Simulation summary

orthorhombic PaInCs$_2$O$_5$ in Imma, no. 74 by r2SCAN meta-GGA -> E$_{form}$ -2.50 eV per atom
C14 ScMn2 in P63/mmc by DFT (PBE) -> total magnetic moment per atom 0.00 Bohr magnetons per atom
tetragonal AgNaSe in P4/nmm, no. 129 by HSE06 hybrid DFT -> computed smallest direct gap 1.26 eV
orthorhombic SmLiO$_2$ in Pnma, no. 62 by r2SCAN meta-GGA -> energy above the lowest-energy combination of other phases 11 meV/atom
Fe2Co4ZnAs in P4/mmm by r2SCAN meta-GGA -> volumetric mass density 8.84 g/cm3, energy above the lowest-energy combination of other phases 49 meV/atom, crystal binding energy relative to isolated atoms 4.20 eV per atom, density of states at the Fermi energy 0.23 per eV per atom
triclinic Si$_2$O$_3$ClF in P1, no. 1 by r2SCAN+rVV10 -> computed band gap 6.54 eV
tetragonal TcLi$_3$O$_4$ in I-42m, no. 121 by r2SCAN meta-GGA -> total magnetic moment per atom 0.25 Bohr magnetons per atom
orthorhombic MnAgCl$_3$ in Cmc2$_1$, no. 36 by a study of an altermagnet's splitting in HSE06 (with r2SCAN+rVV10's k-mesh correction) (remark: from a coarse k-mesh) -> mean AM spin splitting at the HSE06 level 0.032 eV